{"compound": "CuZnAl", "space_group": "P21/m", "method": "r2SCAN meta-GGA", "mean net atomic charge of Cu from Bader analysis [e]": -0.76, "mean net atomic charge of Zn from Bader analysis [e]": -0.34, "mean net atomic charge of Al from Bader analysis [e]": 1.10}
{"compound": "La2RhIrSn4", "space_group": "Amm2", "system": "193Ir Mössbauer resonance", "method": "r2SCAN meta-GGA", "chemical isomer shift of Ir relative to iridium metal [mm/s]": -0.08}
{"compound": "Mg3Ni6Si5", "space_group": "Pmmn", "method": "r2SCAN meta-GGA", "unscreened free-electron (Drude) plasma energy [eV]": 3.67, "minimum unscreened ħω_p over polarizations [eV]": 2.85, "lowest plasmon energy [eV]": 18.45, "plasmonic quality factor −ε1/ε2 at 633 nm": 0.17, "solar absorptance of an opaque sample [%]": 39, "light transmittance τv of a 10 nm layer [%]": 31}
{"compound": "Y2Zn5Ge", "space_group": "Cmcm", "method": "r2SCAN meta-GGA", "occupation n_4d per Y atom": 2.6, "EF-referenced center of mass of the occupied Y 4d partial DOS [eV]": -2.24, "occupation n_3d per Zn atom": 9.9, "EF-referenced center of mass of the occupied Zn 3d partial DOS [eV]": -7.50, "occupation n_4s per Ge atom": 1.5, "EF-referenced center of mass of the occupied Ge 4s partial DOS [eV]": -8.83}